Calculated properties

rev-vdW-DF2 predicts that the reaction Ir(cod)(Cp)* + O* → Ir(cyclo[CCH2CH2CHCHCH2CH2CH])(Cp)* + OH* on Ir(211) precovered with 7.7 O per nm² (1.82 nm² cell, cod: 1,5-cyclooctadiene) has a d_TS(C-H), breaking bond of 1.35 angstrom, a H···O distance in the TS geometry (bond making) of 1.21 angstrom, an absolute value of the transition-state imaginary frequency, frozen slab of 1161 cm^-1, a net Bader charge of the adsorbate at the transition state of 0.25 e and a ΔZPE‡ (forward) of -0.15 eV.
rev-vdW-DF2 gives the surface reaction CH3CH2OH_ads → CH3CHOH_ads + H_ads on Mo(110) with 2.7 × 10¹⁴ cm⁻² of preadsorbed CH2CHCH2 (simulation cell of 1.12 nm² in the surface plane) a d_TS(C-H), breaking bond of 1.48 angstrom, an absolute value of the transition-state imaginary frequency, frozen slab of 1068 cm^-1, a net Bader charge of the adsorbate at the transition state of -0.39 e and a ΔZPE‡ (forward) of -0.18 eV.
rev-vdW-DF2 gives the reaction Rh(Me-amd)(CO)2* + O* → Rh(CH3NC(CH3)NCH2)(CO)2* + OH* on Rh(111) precovered with 10.2 O per nm² (1.57 nm² cell, Me-amd: N,N'-dimethylacetamidinate) (remark: the barrier may be too high, as the path starts above the reactants' lowest state) a d_TS(C-H), breaking bond of 1.35 angstrom, a H···O distance in the TS geometry (bond making) of 1.24 angstrom, an absolute value of the transition-state imaginary frequency, frozen slab of 1223 cm^-1, a net Bader charge of the adsorbate at the transition state of 0.08 e and a ΔZPE‡ (forward) of -0.18 eV.
rev-vdW-DF2 gives the reaction Ru(C2H5)Cp(CO)2* + O* → Ru(CH3CH)Cp(CO)2* + OH* on Ru(10-15) precovered with 5.9 O per nm² (simulation cell of 1.69 nm² in the surface plane) (remark: the layer rearranges into a higher form than its reference, and a lower one may exist; the search may have missed a lower arrangement of the layer) a d_TS(C-H), breaking bond of 1.35 angstrom, a H···O distance in the TS geometry (bond making) of 1.34 angstrom, an absolute value of the transition-state imaginary frequency, frozen slab of 1421 cm^-1, a net Bader charge of the adsorbate at the transition state of -1.47 e and a ΔZPE‡ (forward) of -0.18 eV.